Computed values

With PET-OMat-S (machine-learned potential), we obtain for WS3 in #221 (remark: doubtful: it includes the strain energy of another functional's geometry) an enthalpy of formation of 0.0 eV per atom. With optB88-vdW, we obtain for Ta2O5 in Pmm2 an enthalpy of formation of -3.1 eV per atom. In experiments on Ta2O5 (β), the formation enthalpy is -489 kcal/mol (powder, 298.15 K, combustion bomb calorimetry). Calculations on HgSr in #221 with MS2 (remark: doubtful: it includes the strain energy of another functional's geometry) yield an enthalpy of formation of -0.6 eV per atom. Calculations on Nb3ZrC2N2 in #164 (P-3m1 order with 25% unlike pairs) with DFT (r2SCAN) yield an enthalpy of formation of -1.1 eV per atom. With DFT (LDA), we obtain for ScGaN2 in #123 an enthalpy of formation of -1.3 eV per atom. With MACE-MPA-0 (machine-learned potential), we obtain for TiSiO4 in #113 an enthalpy of formation of -2.9 eV per atom. With PET-MAD-S 1.6 (machine-learned potential), we obtain for HfGeN2 in C2/m an enthalpy of formation of -0.9 eV per atom. With DFT (PBE), we obtain for AlCuSSe in #9 an enthalpy of formation of -0.7 eV per atom. With DFT (PBEsol), we obtain for AlSc5N6 in #187 an enthalpy of formation of -1.8 eV per atom. Calculations on VTaCN in #160 with MACE-MPA-0 (machine-learned potential) yield an enthalpy of formation of -0.8 eV per atom. Calculations on Mo3WSSe7 in #156 with rev-vdW-DF2 yield an enthalpy of formation of -0.7 eV per atom. Calculations on GeC in #156 with DFT (PBEsol) yield an enthalpy of formation of 0.4 eV per atom. With PET-MAD-S 1.6 (machine-learned potential), we obtain for InS in I4/mcm an enthalpy of formation of -0.6 eV per atom. In experiments on InS (Pnnm), the formation enthalpy is -133.9 kJ/mol (298 K). With PBEsol+D3(BJ), we obtain for InPbLi2 in #225 an enthalpy of formation of -0.3 eV per atom. With DFT (LDA), we obtain for NiFe3B2 in #42 (remark: doubtful: it includes the strain energy of another functional's geometry) an enthalpy of formation of -0.4 eV per atom. Calculations on YNi2B2C in I4/mmm with DFT (PBE) yield an enthalpy of formation of -0.5 eV per atom.